r²SCAN predicts that the trigonal ZnCdBeTe3 (11-20) surface (P3m1) (6.4 Å slab) has a surface formation energy of 0.3 J m⁻².
HSE06 gives the rhombohedral SnInBr3 (11-20) surface (R-3) (7.8 Å slab) (remark: doubtful: it includes the strain energy of another functional's geometry) a surface formation energy of 0.1 J m⁻².
MS-B86bl predicts that the tetragonal IrRuO4 (110) surface (I41md) (11.2 Å slab) (remark: doubtful: it includes the strain energy of another functional's geometry) has a surface formation energy of 1.7 J m⁻².
r²SCAN gives the tetragonal CoIrMo2 (110) surface (P4/mmm) (7.6 Å slab) a surface formation energy of 3.2 J m⁻².
HSE06 gives the monoclinic V2Ga2O7 (110) surface (C2/m) (9.7 Å slab) (remark: doubtful: it includes the strain energy of another functional's geometry) a surface formation energy of 0.4 J m⁻².
r²SCAN gives the hexagonal TiZr2N (10-10) surface (P63/mmc) (11.0 Å slab) a surface formation energy of 2.2 J m⁻².
HSE06 predicts that the tetragonal Al5Rh2Hf (100) surface (I4/mmm) (4.1 Å slab) (remark: doubtful: it includes the strain energy of another functional's geometry) has a surface formation energy of 2.0 J m⁻².
GGA-PBEsol predicts that the monoclinic Ag3Au8 (100) surface (C2/m) (13.2 Å slab) has a surface formation energy of 1.3 J m⁻².